{"compound": "AuCrSnS3", "space_group": "Cmcm", "method": "HSE06 hybrid DFT", "electronic dielectric constant": 12.1, "index of refraction (n)": 3.48, "n_max − n_min": 0.172, "reflectance in the transparent region below the gap": 0.306, "electronic polarizability α_e [Å³ per formula unit]": 23.4}
{"compound": "C2H10F10N2Np2", "space_group": "C2/c, monoclinic", "method": "HSE06 hybrid DFT", "electronic dielectric constant": 2.56, "index of refraction (n)": 1.60, "n_max − n_min": 0.039, "reflectance in the transparent region below the gap": 0.053, "electronic polarizability α_e [Å³ per formula unit]": 19.7}
{"compound": "Ag3P2S8Y", "space_group": "C2/c, monoclinic", "method": "r2SCAN meta-GGA", "electronic dielectric constant": 5.65, "ionic dielectric constant": 4.36, "index of refraction (n)": 2.38, "n_max − n_min": 0.159, "reflectance in the transparent region below the gap": 0.166, "electronic polarizability α_e [Å³ per formula unit]": 45.3}
{"compound": "α-O6SrTa2", "method": "HSE06 hybrid DFT", "electronic dielectric constant": 4.19, "index of refraction (n)": 2.05, "n_max − n_min": 0.162, "reflectance in the transparent region below the gap": 0.118, "electronic polarizability α_e [Å³ per formula unit]": 14.6}